DFT results

We ran DFT (r2SCAN) on cubic CoAl₂ (space group Fm3̄m) and found that its density is 4.25 g/cm³, its energy above competing phases is 253 meV/atom, its cohesive energy is 4.15 eV/atom and its states at Fermi level is 0.62 per eV per atom.
We ran DFT (r2SCAN) on the (103) facet of tetragonal LaFe₂Si₂ (space group I4/mmm) and found that its surface energy is 1.28 J/m².
When orthorhombic La₂Pb₅ (space group Cmmm) is calculated with r²SCAN+rVV10, the density is 10.38 g/cm³, the energy above competing phases is -7 meV/atom, the cohesive energy is 4.05 eV/atom and the states at Fermi level is 0.43 per eV per atom.
We ran G0W0 with spin-orbit coupling on tetragonal AgZn₂GaS₄ (space group I4̄2m) and found that its computed band gap is 2.92 eV.
We ran r²SCAN+U on pyroxene SrCoGe₂O₆ and found that its formation energy is -2.15 eV per atom.
When NdHfIr (space group P4/nmm) is calculated with DFT (r2SCAN) (remark: 4f levels left out), the computed band gap is 0.00 eV.
When rhombohedral SmOF is calculated with GW (G0W0@r²SCAN) (remark: 4f levels left out), the computed band gap is 7.20 eV.
We ran DFT (r2SCAN) on the (11-2) surface of PaSbO5 (space group C2/c) and found that its surface energy is 1.01 J/m².
When the (221) surface of GdPd3 (space group Pm-3m) is calculated with DFT (r2SCAN), the surface energy is 1.59 J/m².
When the (010) facet of orthorhombic BeGeN₂ (space group Pna2₁) is calculated with DFT (r2SCAN), the surface energy is 2.13 J/m².
We ran DFT (r2SCAN) on the (101̄2) facet of hexagonal Tb₅Ge₃C (space group P6₃/mcm) and found that its work function is 3.16 eV.
We ran RPBE on the (221) facet of orthorhombic Fe₅Pt₃ (space group Cmmm) and found that its adsorption energy of O by RPBE is -0.605 eV.